First-principles data

| Crystal | Space group | Case | Method | Remark | Thermoelectric power (TEP) at 600 K with doping of 1e+18 per cubic centimetre [μV/K] | Thermoelectric power (TEP) at 600 K with doping of 1e+19 per cubic centimetre [μV/K] | Thermoelectric power (TEP) at 600 K with doping of 1e+20 per cubic centimetre [μV/K] | Thermoelectric power (TEP) at 600 K with doping of 1e+21 per cubic centimetre [μV/K] |
|---|---|---|---|---|---|---|---|---|
| BaSrTe4 | P4/nbm | electrons | r2SCAN + SOC | The undoped crystal's own electrons and holes change the coefficient by 10 μV/K or more up to 10¹⁸ per cm³ at 600 K and up to 10¹⁹ at 900 K, and the second set's often at heavier doping and lower temperature too. Those values hang on the gap, and on giving electrons and holes the same relaxation time. r2SCAN usually makes a gap too narrow. HSE06 gives these bands a gap of 0.94 eV | -588 | -509 | -316 | -147 |
| AgBSe2 | P-1 | electrons | r2SCAN + SOC | - | -517 | -322 | -152 | -42 |
| LaMgAuP2 | P3m1 | holes | HSE06 + SOC | - | 530 | 336 | 155 | 48 |
| ordered BeSn0.5Ge0.5As2 | I-4 | holes | r2SCAN + SOC | The undoped crystal's own electrons and holes change the coefficient by 10 μV/K or more up to 10¹⁸ per cm³ at 900 K, and the second set's often at heavier doping and lower temperature too. Those values hang on the gap, and on giving electrons and holes the same relaxation time. r2SCAN usually makes a gap too narrow. HSE06 gives these bands a gap of 1.19 eV | 529 | 337 | 171 | 67 |